DFT results

Q: What does optPBE-vdW give for TiAlPt10P2 in I4/mmm?
A: The density of states within about 0.4 eV of the Fermi level is 0.463 states/eV per atom.

Task: estimate the DFT-PBEsol result for Co2Pt2NiAl in C2/m (spins 120° spiral).
Answer: density of states within about 0.4 eV of the Fermi level 1.464 states/eV per atom and largest spin moment on one atom 1.035 μB

Q: What does OFR2 give for MnRh2SeO8 in P2/m (on the lattice of MnRh2TeO8)?
A: The density of states within about 0.4 eV of the Fermi level is 0.442 states/eV per atom, the spin polarisation near the Fermi level is 24.90 % and the largest spin moment on one atom is 2.517 μB.

Q: What does rev-vdW-DF2 give for Pt5SSe8Te in P3m1 (remark: doubtful)?
A: The density of states within about 0.4 eV of the Fermi level is 0.326 states/eV per atom.

Q: What does DFT-PBEsol give for Sc6MnTeSe in P-62m?
A: The density of states within about 0.4 eV of the Fermi level is 0.917 states/eV per atom, the spin polarisation near the Fermi level is 3.30 % and the largest spin moment on one atom is 0.483 μB.

Q: What does DFT-PBEsol give for Ni3Pd6Sn2Bi in P3m1?
A: The density of states within about 0.4 eV of the Fermi level is 0.688 states/eV per atom.

Q: What does DFT (LDA) give for Cu4Al in P213 (remark: doubtful)?
A: The density of states within about 0.4 eV of the Fermi level is 0.297 states/eV per atom.

Q: What does WC give for CoAuAgIn in I-4m2?
A: The density of states within about 0.4 eV of the Fermi level is 0.776 states/eV per atom and the largest spin moment on one atom is 1.252 μB.

Task: estimate the vdW-DF3-opt2 result for Hf4GaO8 in F-43m.
Answer: density of states within about 0.4 eV of the Fermi level 0.232 states/eV per atom

Task: estimate the DFT-r2SCAN result for FeNi2Se4 in C2/m (spins parallel) (remark: doubtful: it relaxed to a cell whose proportions differ from the given one's by over 8%).
Answer: density of states within about 0.4 eV of the Fermi level 0.472 states/eV per atom, spin polarisation near the Fermi level -48.28 % and largest spin moment on one atom 3.306 μB

Task: estimate the DFT-PBEsol result for Co6TaSi4 in P-6m2.
Answer: density of states within about 0.4 eV of the Fermi level 0.745 states/eV per atom

Q: What does r²SCAN+D3(BJ)-ATM give for ZrTa3Pt2Ge4 in P1 (P1 order with 44% unlike pairs)?
A: The density of states within about 0.4 eV of the Fermi level is 0.354 states/eV per atom.

Task: estimate the MGGAC result for CrPt4 in P-1 (-1.2% biaxial strain in the (100) plane).
Answer: density of states within about 0.4 eV of the Fermi level 1.067 states/eV per atom and largest spin moment on one atom 3.172 μB

Q: What does LAK give for Ta4Nb7 in P-1 (at 12 GPa)?
A: The density of states within about 0.4 eV of the Fermi level is 1.259 states/eV per atom.

Task: estimate the optB88-vdW result for Zr3TaSi4C8 in P1.
Answer: density of states within about 0.4 eV of the Fermi level 0.196 states/eV per atom

Task: estimate the DFT (LDA) result for Rb2LiNiF6 in Fm-3m (no spin).
Answer: density of states within about 0.4 eV of the Fermi level 0.501 states/eV per atom and energy relative to the ferromagnetic start 161.2 meV per Ni atom